DFT results

Within r2SCAN molecular dynamics, the recoil ejection of Mo from the surface of surface obtained by adding 1.2 F atoms per nm² to bare Mo(110) (kick along the outward normal to Mo, 10 Mo-Mo and 1 Mo-F bonds to the surface, 1.48 Å below the highest atom, 0.84 nm² cell at 0 K, one trajectory at 8.21 eV recoil) is found to have a magnetic moment within the Mo's atomic spheres (at 14.31 fs) of 0.00 μB, a magnetic moment within the Mo's atomic spheres (at 26.78 fs) of 2.25 μB, a magnetic moment within the Mo's atomic spheres (at 43.57 fs) of 3.26 μB, a magnetic moment within the Mo's atomic spheres (at 62.48 fs) of 3.88 μB, a magnetic moment within the Mo's atomic spheres (at 82.1 fs) of 4.17 μB and a magnetic moment within the Mo's atomic spheres (at 108.25 fs) of 4.35 μB.